Computed values

formula & space group & functional & remark & result \\
\hline
CrV$_3$ & R-3m, rhombohedral & r2SCAN meta-GGA & - & largest atom-resolved magnetic moment 1.71 μ_B; saturation magnetization 0.00 T; magnitude of the spin polarization at the Fermi level 0.00 % \\
Pm-3m NiAl(110)/R-3m BaTiF$_6$(11-20) junction & - & r2SCAN+rVV10 & - & shortest film–substrate distance 1.88 Å; dipole potential step across the interface 0.262 eV \\
Pm-3m YbIn(110) on Pm-3m NbRh3(110) & - & r2SCAN+rVV10 & - & ideal work of separation (W$_{sep}$) 3.93 J/m^2; shortest film–substrate distance 2.62 Å; work function of YbIn minus that of NbRh$_3$ -0.401 eV \\
Ti2Ni8IrPtAl4 & Pmmm & r2SCAN meta-GGA & - & modulus of rigidity (G) 95 GPa; Young modulus 247 GPa \\
Amm2 BaTiO$_3$(100)/P4$_2$/nmc HfO$_2$(001) heterointerface & - & r2SCAN+rVV10 with HSE06 band edges & - & E$_v$(BaTiO$_3$) - E$_v$(HfO$_2$) 0.809 eV; E$_c$(BaTiO$_3$) - E$_c$(HfO$_2$) -1.98 eV \\
P6$_3$/mmc Hf(0001) deposited on I4mm BaSrTi$_2$O$_6$(100) [perovskite (110)] & - & r2SCAN+rVV10 with HSE06 band edges & this method failed a lab check: a barrier's change between two metals on one substrate & Schottky barrier Φ$_n$ 0.0316 eV; Schottky barrier Φ$_p$ 3.27 eV \\
I4/mmm Pr$_2$O$_2$Te(101)/Fd-3m Ge(111) heterointerface & - & r2SCAN+rVV10 with HSE06 band edges & 4f levels left out & E$_v$(Pr$_2$O$_2$Te) - E$_v$(Ge) 0.0137 eV; E$_c$(Pr$_2$O$_2$Te) - E$_c$(Ge) 1.59 eV \\
BeMn$_7$Ni$_8$ & Pm-3m, cubic & r2SCAN meta-GGA & - & bulk modulus 157 GPa \\
monolayer Bi$_2$Te$_3$ stacked on monolayer antimonene & - & r2SCAN+rVV10 with HSE06 band edges & unreliable, as it has next to no gap & E$_c$(Bi$_2$Te$_3$) - E$_c$(antimonene) -1.54 eV \\
P4/nmm LaOCl(001) on P-42m AgIn5Se8(001) & - & r2SCAN+rVV10 with HSE06 band edges & - & E$_v$(LaOCl) - E$_v$(AgIn$_5$Se$_8$) -1.60 eV; E$_c$(LaOCl) - E$_c$(AgIn$_5$Se$_8$) 2.82 eV \\
cubic InP(110) on a rhombohedral BaSnF6(01-12) substrate & - & r2SCAN+rVV10 & - & ideal work of separation (W$_{sep}$) 0.697 J/m^2; shortest film–substrate distance 2.09 Å; dipole potential step across the interface -0.535 eV \\
Fm-3m NaI(100)/R-3m Ca$_2$AsI(10-14) heterointerface & - & r2SCAN+rVV10 with HSE06 band edges & - & E$_v$(NaI) - E$_v$(Ca$_2$AsI) -2.18 eV; E$_c$(NaI) - E$_c$(Ca$_2$AsI) 0.188 eV \\
P6$_3$/mmc C(0001)/P4/nmm LaOCl(001) junction & - & r2SCAN+rVV10 & - & shortest film–substrate distance 3.42 Å; dipole potential step across the interface -0.152 eV \\
VW2Co & P4/mmm & GGA-PBEsol & - & calculated energy gap 0.00 eV \\
P-6m2 ZrTe(10-10) on Fm-3m NaBr(100) & - & r2SCAN+rVV10 & this method failed a lab check: work of separation & ideal work of separation (W$_{sep}$) 0.212 J/m^2 \\
Al$_{0.75}$In$_{0.25}$As–MgS heterointerface, pseudomorphic on GaAs(110) & - & HSE06+SOC & - & E$_v$(Al0.75In0.25As) - E$_v$(MgS) 2.65 eV; calculated bandgap of Al0.75In0.25As 1.66 eV; calculated bandgap of MgS 4.53 eV \\